Computed values

AlCr3VSe8 (R3m) was studied in r2SCAN + SOC, where its MAE/V equals 0.26 MJ/m³, its E_MAE equals 0.11 meV per magnetic atom, its magnetic anisotropy field HK equals 1.5 T, its dimensionless magnetic hardness (κ) equals 1.36, its theoretical (BH)_max equals 34 kJ/m³ and its spin magnetisation equals 0.42 T.
Sn-119 Moessbauer spectrometry of monoclinic Mn3Ti3Sn2O16 (manganese titanium tin oxide) (Cm, #8) was studied in r2SCAN meta-GGA, where its ⟨δ⟩ relative to CaSnO3 or SnO2 equals 0.16 mm/s.
Within r2SCAN+rVV10, trigonal SrScInCl6 (strontium scandium indium chloride) (P-31c, #163) is found to have an E_f of -2.27 eV/atom.
Within r2SCAN meta-GGA, monoclinic TiTa2W8 intermetallic (C2/m, #12) is found to have a N(EF) with SOC of 0.49 per eV per atom and a cohesion energy calculated with SO coupling of 7.38 eV/atom.
Within r2SCAN meta-GGA, hexagonal Y8FeIn3 intermetallic (P6_3mc, #186) is found to have an Y–Fe nearest-neighbor distance of 2.69 Å and an Y–In nearest-neighbor distance of 3.08 Å.
hexagonal BaPt3Ag2 intermetallic (P6/mmm, #191) was studied in r2SCAN meta-GGA, where its worst-axis resistivity scaling figure of merit ρ0 × λ equals 28.4 ×10⁻¹⁶ Ω m².
monoclinic Ge2SSe3Y6 (C2/m, #12) was studied in r2SCAN meta-GGA, where its average interband ε₂ between 800 and 2500 nm equals 3.7.
tetragonal Zr4TiCu intermetallic (P4/mmm, #123) was studied in r2SCAN meta-GGA (remark: metallic, and in good metals electrons carry most of the heat), where its Pugh ratio (K/G) equals 2.87, its compressional wave velocity equals 4.71 km s⁻¹, its S-wave velocity VS equals 2.30 km s⁻¹, its average sound velocity equals 2.58 km s⁻¹, its Debye temp. equals 281 K and its minimum lattice thermal conductivity κ_min equals 0.69 W/mK.
orthorhombic ClO4PSr2 (Pbcm, #57) was studied in r2SCAN meta-GGA, where its ΔE(VB1–VB2) equals 0.00 eV.
Within r2SCAN meta-GGA, Ni2Cu8Au (C2/m) is found to have an average interband ε₂ between 800 and 2500 nm of 32.
MgNiF5 (C2/c) was studied in r2SCAN+U, where its mean atomic volume equals 11.5 A^3/atom.
Within r2SCAN meta-GGA, Sb-121 Moessbauer spectrometry of cubic Ge3O12Sb4 (I-43d, #220) is found to have a Sb isomer shift δ (vs. InSb) of -5.38 mm/s, a Sb quadrupole coupling constant of 16.09 mm/s, a Vzz(Sb) of -36.7 ×10²¹ V/m² and a Sb quadrupolar asymmetry parameter ηQ of 0.00.